Simulation summary

optB88-vdW gives V₁₄PdIr [No. 221] (remark: doubtful: it includes the strain energy of another functional's geometry) an energy of mixing from V7Ir and V7Pd in the Im-3m structure of -2.767 meV/atom.